Computed values

Task: estimate the DFT-PBEsol result for a neutral vacancy on the indium sublattice (VIn) in Ba₉In₄N (P1̄) (28-atom host supercell, chemical potentials taken from the elemental phases).
Answer: formation energy E_f 1.0 eV

Q: What does HISS give for bismuth incorporated on the copper sublattice (BiCu) in a sheet of Cu₂CrSe₄ (site fraction 1/8)?
A: The net spin magnetisation per cell is 2 μB and the max. atomic spin moment m_s is 2.550 μB.

Task: estimate the hybrid DFT (HSE06) result for the (10-10) surface of Y3MnAl3Si2 (P-62m) (17.7 Å film) (remark: not the ground state; doubtful).
Answer: work function Φ 2.9 eV

Task: estimate the AM05 result for a neutral vacancy on the palladium sublattice (VPd) in Ti₃CoPd₂ (P4/mmm) (24-atom host supercell, chemical potentials taken from the elemental phases) (remark: doubtful: it includes the strain energy of another functional's geometry).
Answer: formation energy E_f 2.8 eV

Task: estimate the HISS result for a neutral vacancy on the barium sublattice (VBa) in BaSr₂Zn (C2/m) (supercell of 32 atoms).
Answer: DOS near E_F (about ±0.4 eV) 0.889 states/eV per atom

Task: estimate the rVV10 result for HfSnPtSe₆ (Cm).
Answer: atomic volume 25 Å³ per atom

Q: What does hybrid DFT (HSE06) give for a neutral vacancy on the tellurium sublattice (VTe) (2-fold site) in Pt₃Te₈ (R3̄) (33-atom supercell, Te-rich conditions) (remark: doubtful: it includes the strain energy of another functional's geometry)?
A: The formation energy E_f is 0.9 eV.

Task: estimate the r2SCAN+rVV10 result for the (0 0 1) Cu₂HfS₂Se surface (C2/m) (19.9-Å-thick slab).
Answer: VBM depth below vacuum 4.7 eV

Task: estimate the DFT-PBEsol result for the (0 0 1) Ta₅Ru₆Ni surface (Immm) (12.8-Å-thick slab).
Answer: calculated band gap E_g 0.0 eV

Task: estimate the DFT (r2SCAN) result for scandium incorporated on the lanthanum sublattice (ScLa) in La₂NiO₄ (Cmce) (25% Sc-doped).
Answer: a 5.574 Å, length of lattice vector b 12.34 Å, unit-cell parameter c 5.426 Å and per-atom volume change ΔV/V_0 -2.335 %

Task: estimate the DFT-PBEsol result for the (0 0 1) Zr₅S₂ surface (C2/c) (12.7-Å-thick slab).
Answer: work function Φ 3.5 eV

Task: estimate the DFT (r2SCAN) result for W₃B₂ (P4/mbm).
Answer: formation energy from the elements -0.3 eV/atom

Q: What does r2SCAN+rVV10 give for neutral copper at an interstitial site (Cuᵢ) in La₃CoGaS₇ (P6₃) (supercell of 24 atoms)?
A: The calculated HOMO-LUMO energy gap ΔE_HL is 0.243 eV.

Task: estimate the DFT (r2SCAN) result for iridium incorporated on the aluminum sublattice (Ir_Al) in V₃Al (Pm3̄n) (site fraction 1/8).
Answer: DOS near E_F (about ±0.4 eV) 1.181 states/eV per atom, spin polarisation in the vicinity of the Fermi level -8.40 % and max. atomic spin moment m_s 0.342 μB

Task: estimate the rMS-RPBEl result for a neutral Sc-on-Ba antisite in BaSc2HfO6 (Pmc21) (40-atom cell, from the pure elements) (remark: doubtful: it includes the strain energy of another functional's geometry).
Answer: formation energy E_f 0.2 eV

Task: estimate the r2SCAN+SOC result for a neutral vacancy on the boron sublattice (VB) in CaRu₂Zn₂B (P4/mmm) (24-atom host supercell, chemical potentials taken from the elemental phases).
Answer: formation energy E_f 2.3 eV